NbBiCa₂O₆ (#38), strontium atom occupying a calcium lattice site (SrCa), 1 in 8 by PET-OMat-S (machine-learned potential) => substitution energy E_sub 0.02 eV
ZnGeN₂ (#160), oxygen atom occupying a nitrogen lattice site (ON) (next to 3 Ge and 1 Zn), 1 in 14 by SevenNet-0+D3(BJ) (machine-learned potential) => substitution energy E_sub -1.35 eV
AuPd₆Fe (#123), platinum atom occupying a gold lattice site (PtAu), 1 in 4 by PET-OMat-S (machine-learned potential) => substitution energy E_sub 0.18 eV
ordered Mg₀.₅Zn₀.₅O (#26), yttrium atom occupying a magnesium lattice site (YMg), 1 in 8 by PBEsol (remark: doubtful) => substitution energy E_sub -0.66 eV